compound; space group; case; measured; functional; remark; result
ScAlSb2; No. 123; -; -; GGA-PBEsol; -; E_form -0.4 eV atom⁻¹
PtFe3; No. 123; at the lattice parameters of MnFe3; unstrained PtFe3 (ordered fcc, Pm-3m): ordered moment 2.7 μB (for Fe); GGA-PBEsol; -; "average DOS within approximately ±0.2 eV of the Fermi level 1.311 states/eV per atom; ⟨v_F⟩ 2.432 10⁵ m/s; spin polarization near E_F -13.88 %; maximum local spin moment 2.111 μB"
Zr3SnO8; No. 12; -; -; GGA-PBEsol; -; mean atomic volume 13 Å^3/atom
Ge2HfTiO6; No. 107; -; -; r²SCAN; without LO-TO splitting; highest-frequency Γ mode without LO–TO splitting 867 cm^-1